RPBE//r²SCAN+rVV10 predicts that the reaction PH2C(CH3)3(g) → PHC(CH3)3* + H* (dissociative adsorption) at neighbouring atoms of two dimers in one row (bare Si and bare Si) on clean Si(001) 2×1 (2.36 nm² cell) (remark: not checked against measurements; the path was followed in a higher electronic state) has an E_rxn (product vs. separated reactants) of -1.16 eV.

RPBE predicts that interstitial H in 2H-MoS2 [P63/mmc] (2H polytype, at the measured lattice, charge -1, Cs symmetry, local vibrational mode: the 3rd highest of 3, a bend or wag of H across its bond to S) has a harmonic vibrational frequency of 622 cm^-1.

RPBE//r²SCAN+rVV10 predicts that the reaction H(g) + H* → H2(g) (abstraction by a radical) at a surface P atom on H-covered 2×2 InP(001) surface (one H on each dimer, 1.39 nm² cell) (remark: not checked against measurements) has an energy of reaction between isolated reactants and isolated products of -1.40 eV, an energy of the adsorbed products relative to the separated reactants, before desorption of -1.36 eV and a desorption energy E_des (gaseous product) of -0.04 eV.

r²SCAN+rVV10 predicts that the etch step (*O)2SiF2 + PF5(g) → (*O)SiF3 + *OPF4 (PF5 breaking the Si-O back bond; once the site has reacted with 1 HF) on α-cristobalite SiO2(101) surface with 4.9 single silanols/nm² (1.63 nm² cell) (remark: so low a frequency is only rough) has a lower bound for the imaginary wavenumber at the transition state of 78 cm^-1.

transition-state theory on optB88-vdW//r²SCAN+rVV10 gives MoOCl4 adsorbed on a full inhibitor layer of butylphosphonic acid (bound by BuPO3H2 → PC4H10O3* + ½ H2; 5.9 per nm²) on Mo (110), bare (1.54 nm² cell) (remark: not checked against measurements; each molecule is taken to wait as the bound ion; the adsorbed precursor is ionized, so this holds only at about one per cell; with estimated vibrations) an Arrhenius activation energy of molecular desorption at 400 °C of 1.69 eV, a log10 of the first-order rate constant for molecular desorption in s⁻¹ at 250 °C of 0.2, a log10 of the first-order rate constant for molecular desorption in s⁻¹ at 400 °C of 3.9 and a log10 of the first-order rate constant for molecular desorption in s⁻¹ at 550 °C of 6.2.

RPBE ΔSCF on r²SCAN+rVV10 geometries gives a Br atom (bonded to Sb; one of 3 alike) of gaseous antimony tribromide (SbBr3) (isolated molecule) (remark: its lab check passed, but lacked some of these elements) a Br 3d5/2 XPS binding energy on the vacuum scale with single-line experimental calibration of 75.77 eV and a Br 3d5/2 binding energy minus that of Br bonded to H in gaseous HBr of -1.59 eV.

ωB97X-D3(BJ) gives gaseous AlMe(OMe)⁻ (singlet, anion of: methoxo(methyl)aluminium) a ZPE of 2.049 eV.

r²SCAN+rVV10 predicts that a freestanding (110)-oriented nonpolar Pbcn HfO2 thin film with a thickness of 4 cation layers (indexed on a 4.9 × 5.7 × 5.2 Å cell, with 3 H2O taken up on each face per 39 Å² cell) (remark: this method missed its lab check) has a γ_surf (mean of both faces, relative to the crystal and free H2O at 0 K) of -0.26 J/m^2 and an adsorption energy per H2O relative to the bare film (negative if favorable) of -1.691 eV.

ωB97X-D3(BJ) predicts that the transition state of the gas-phase ligand exchange Ir(acac)(CO)2 + Zn(C2H5)2 → Ir(C2H5)(CO)2 + Zn(C2H5)(acac) (singlet path; acac: acetylacetonate) has a r(Zn–O) for the bond being formed of 3.30 Å and a MBO of the forming Zn–O bond of 0.00.

r²SCAN+rVV10 predicts that HfO2 (polar orthorhombic Pca2₁) doped with Pr on 6.25% of the cation sublattice and charge-balanced by vacancies on 1.56% of O sites (stress-free, one quasi-random Hf30Pr2O63 cell, single domain, axis 1 the long one and 3 along the polarization as counted from fluorite) (remark: not checked against measurements) has a piezoelectric strain constant d33 of -2.5 pm/V, a piezoelectric strain constant d31 of -2.6 pm/V, a piezoelectric strain constant d32 of -2.2 pm/V, a piezoelectric strain constant d15 of -3.1 pm/V, a piezoelectric strain constant d24 of 6.5 pm/V and an effective thin-film piezoelectric constant d33,f, clamped in plane, along c of -4.03 pm/V.

PBEsol on HSE06 geometries gives substitutional Mg on the Ga site in wurtzite gallium mononitride [P63mc] (charge 0, spin 1/2, about C1 symmetry, nucleus: Ga with 4 N at 1.94 to 1.95 Å, 4.85 Å from the atom with the most spin) (remark: may not be the lowest state of this charge; the cell is far too small for this state; not a gapped ground state in this method) a CQ(⁶⁹Ga) of 2.43 MHz and a local spin population from Voronoi analysis of 0.000 electrons.

ωB97M(2)//PBE0-D3(BJ) gives the gas-phase reaction La(iPr)3 → LaH(iPr)2 + propene (remark: not checked against measurements; the saddle lies below the separated products) an enthalpy of activation at 298 K (one step) of 65.0 kJ/mol.

r²SCAN-D4/SMD//B3LYP-D4 predicts that the aqueous cleavage of the Si-H bond of Si(BH3⁻)(SiH3)(OH)-H (a cluster model of silicon with boron) by OH⁻ (3 further explicit waters, etchant at 1 mol/L, associative path) (remark: this method missed its lab check; the change with temperature is unreliable; continuum solvation is poor at so high a charge) has a log₁₀(k_TST/s⁻¹) per bond (80 °C, [etchant] = 1 M) of 0.7.

LAK on r²SCAN geometries gives a Ga atom (bonded to 4 O; 2.87 Å from the defect) at interstitial H (charge +1; as a hydroxyl; nearest metals Ga at 2.4 Å, In at 2.5 Å, Zn at 2.8 Å, Ga at 2.9 Å and In at 3.4 Å) in amorphous InGaZnO_x (In/Ga/Zn molar ratio 2/2/1) (remark: such values missed their lab check; a learned potential made the glass) a ⁷¹Ga quadrupolar coupling constant C_Q of 21.6 MHz.

PBE0-D3(BJ)/SMD//B3LYP-D4 predicts that OH⁻-mediated Ge–Si bond scission in the SiGe model cluster Ge(SiH3)(OH)2-SiH3 in water (3 further explicit waters, etchant at 1 mol/L, associative path) (remark: this method missed its lab check; the change with temperature is unreliable; ωB97M-V's barriers for Ge and SiGe are far above those from measured etch rates) has a log₁₀(k_TST/s⁻¹) per bond (80 °C, [etchant] = 1 M) of 0.2.

r²SCAN + transition-state theory with r²SCAN vibrations gives Mo3Si (trimolybdenum silicide) [Pm-3n] (stoichiometric crystal) (remark: this method missed its lab check on diffusion in compounds; a lower path may exist) a diffusion activation energy Q of Mo for net transport, not tracer diffusion, at 300 °C of 3.44 eV, a log10 of the mass-transport (non-tracer) diffusion coefficient of Mo in cm²/s at 100 °C of -48.2, a log10 of the mass-transport (non-tracer) diffusion coefficient of Mo in cm²/s at 300 °C of -32.0, a log10 of the mass-transport (non-tracer) diffusion coefficient of Mo in cm²/s at 400 °C of -27.5, a pre-exponential factor of the net-transport (not tracer) diffusion coefficient of Mo of 0.02 cm²/s and an activation volume describing the pressure dependence of the net-transport, non-tracer diffusivity of Mo of 0.61 atomic volumes.

HSE06 on r²SCAN geometries predicts that an O atom (bonded to 1 In, 1 Ga and 1 Zn; 2.74 Å from the defect) at an O vacancy (charge +2; the missing O was bonded to 4 In; nearest metals In at 2.1 Å, In at 2.2 Å, In at 2.6 Å, In at 2.9 Å and In at 3.5 Å) in amorphous InGaZnO_x (In/Ga/Zn molar ratio 2/1/1) (remark: such values missed their lab check; a learned potential made the glass) has an electric quadrupole coupling constant C_Q of the O-17 nucleus of 3.15 MHz.

harmonic transition-state theory on r²SCAN+rVV10//rev-vdW-DF2 gives splitting of W(C2H5)F4* into co-products WF4* and C2H5* on the (110) face of tungsten (remark: the same calculation in rev-vdW-DF2 missed its lab check on barriers) a log10 of the forward rate constant in s⁻¹ at 200 °C of 10.3, a log10 of the forward rate constant in s⁻¹ at 300 °C of 10.7, a log10 of the forward rate constant in s⁻¹ at 400 °C of 10.9 and a lg(k_rev/s⁻¹) at 300 °C, site-normalised, unit coverages of 2.9.

ωB97M-V//ωB97X-D3(BJ) predicts that the gas-phase dissociative ionization e⁻ + AlHEt2 → AlEt2⁺ + H + 2 e⁻ (remark: not checked against measurements) has a thermochemical threshold Eth(0 K) of 9.57 eV.

r²SCAN+rVV10 on rescaled rev-vdW-DF2 geometries predicts that inward migration of atomic nitrogen at the (111) surface of platinum (2.1 N atoms/nm², from its most stable site on the surface to that up to 2.15 Å deep) has an overall ΔE‡ (no ZPE correction) of 0.87 eV.

transition-state theory on rev-vdW-DF2//r²SCAN+rVV10 predicts that the reaction N-H* + WF6 → N-WF5* + HF (first ligand exchange) on beta-Si3N4 (0001) surface, 6.0 NH2/nm² + 6.0 NH/nm² (1.50 nm² cell) (remark: r2SCAN+rVV10 missed its lab check on barriers; other bonds change too) has a log₁₀ of the first-order rate constant for reaction from the adsorbed state, in s⁻¹, at 300 °C of 5.7 and a log₁₀ of the first-order rate constant for reaction from the adsorbed state, in s⁻¹, at 400 °C of 6.9.

rev-vdW-DF2 predicts that WSe2 (4 ML, layer sequence AbA BcB AbA BcB) (sites lettered from the bottom, anions in capitals, doped by two symmetric gates, carriers at 300 K, atoms held fixed, steps are vacuum above minus below, each extrapolated to the plane midway between the outermost atoms) (remark: the same calculation in r2SCAN+rVV10 missed its lab check) has a potential step at a hole density of 3×10¹³ cm⁻² of -35.5 mV, a potential step at a hole density of 1×10¹³ cm⁻² of -58.3 mV, a potential step at a hole density of 0.3×10¹³ cm⁻² of -56.5 mV, an electrostatic potential step Δφ in the undoped limit of -53.5 mV, a Δφ (0.3×10¹³ electrons/cm²) of -54.1 mV and a Δφ (1×10¹³ electrons/cm²) of -51.4 mV.

harmonic transition-state theory on r²SCAN+rVV10//rev-vdW-DF2 predicts that the reaction Mo(CO)3* → Mo(CO)2* + CO* on Mo/N-terminated β-Mo2N(001) (remark: the same calculation in rev-vdW-DF2 missed its lab check on barriers; the saddle has no imaginary mode on a rigid slab) has a log10 of the forward rate constant in s⁻¹ at 200 °C of 10.2, a log10 of the forward rate constant in s⁻¹ at 300 °C of 10.6 and a log10 of the forward rate constant in s⁻¹ at 400 °C of 11.0.

RPBE-D3(0) on r²SCAN+rVV10 geometries gives CO/graphene (one molecule, free-standing sheet, one C6 ring missing, 6 rim C replaced by N) (remark: r2SCAN+rVV10 missed its lab check on the few such cases measured; partly strain, at r2SCAN+rVV10's lattice constant) an energy at the top of the permeation barrier, measured from the gas-phase level of 0.347 eV and a permeation barrier height E(TS) − E(physisorbed) of 0.54 eV.

r²SCAN predicts that a suspended 0.94 nm diameter [10-10]-oriented nanowire of Ru (elemental ruthenium) [P63/mmc] (24 atoms per repeat) (remark: this method missed its lab check on elements' work functions; magnetic here, unlike the bulk, perhaps spuriously) has an electron work function of 4.30 eV.

r²SCAN gives an In atom (with a share of the trapped electrons; neighbours O at 2.16, 2.18, 2.24 and 2.43 Å; nearest metal Zn at 2.60 Å; 5.08 Å from the defect) at interstitial H (charge -1; as a hydroxyl; nearest metals Zn at 2.4 Å, Ga at 2.4 Å, Zn at 2.6 Å, Ga at 2.9 Å and Zn at 3.2 Å) in amorphous InGaZnO_x (In/Ga/Zn molar ratio 1/3/6) (remark: not checked against measurements; a learned potential made the glass; it may ionize in a larger cell; metals trap two of the electrons, and in HSE06 such forms are almost never as stable as charge +1; without the cell's charged background, about 0.2 eV higher per unit of positive charge; with the core hole its sign may differ) a ΔEB(In 1s, initial state) with respect to the pristine-film In average of -0.08 eV and an In 1s binding energy shift in the initial-state approximation, relative to the same atom without the defect of 0.10 eV.

r²SCAN predicts that 3C-SiC (F-43m) with Ga on 6.25% of the C sites (3.0×10²¹ cm⁻³) (periodic array of neutral dopants, at the undoped r2SCAN lattice, site symmetry -43m) (remark: not checked against measurements; the moment in the relaxation may come from a coarse k-mesh) has a mag. moment/dopant of 0.36 μB.

r²SCAN-D4//ωB97X-D3(BJ) predicts that gaseous CrO2(NH2)2 (name: diamidodioxochromium) (remark: not checked against measurements; the double hybrid and the other functionals disagree) has a VDE of the anion of 2.46 eV.

ωB97M-V/SMD//B3LYP-D4 predicts that the intermediate in the aqueous oxidation of the Si-Si bond of Si(SiH3)(OH)2-SiH3 (a cluster model of silicon) by H2O2 with H3O⁺ (3 further explicit waters, etchant at 1 mol/L, its parts already together, multistep oxidation; at this point: adduct) has a WBI of the Si–Si bond to the leaving group of 0.94, a q_IAO(central Si) of 1.00 e and an IAO atomic charge on the departing Si atom of 0.37 e.

ωB97M-V//PBE0-D3(BJ) predicts that the gas-phase reaction Zr(NHMe)4 → Zr(NHMe)3 + NHMe (remark: not checked against measurements) has a bond dissociation enthalpy (BDE) at 298 K of 383.3 kJ/mol, a Gibbs energy change on reaction at 298 K and 1 bar of 332 kJ/mol, a Gibbs energy change on reaction at 500 K and 1 bar of 296 kJ/mol and a Gibbs energy change on reaction at 700 K and 1 bar of 260 kJ/mol.

r²SCAN+rVV10 gives tricarbonyl(trimethylenemethane)ruthenium adsorbed on a full inhibitor layer of butylphosphonic acid (bound by BuPO3H2 + OH* → PC4H10O3* + H2O; 1.4 per nm²) on amorphous WO3 with an OH density of 4.1 nm⁻², as a model of native W oxide (1.46 nm² cell) (remark: not checked against measurements; one patch of a glass that a learned potential made) an energy of molecular adsorption, with negative values meaning bound of -0.74 eV.

r²SCAN+rVV10 gives free-standing 1T-HfS2 ML with CH in place of one S atom (remark: depends on the cell's size; one charge is never the lowest in HSE06 (negative U); such values missed their lab check) a (0/-1) defect level above the top of the valence band of 0.29 eV, a (0/-1) defect level below the bottom of the conduction band of 1.34 eV and an absolute (0/-1) transition level (vacuum level = 0) of -6.42 eV.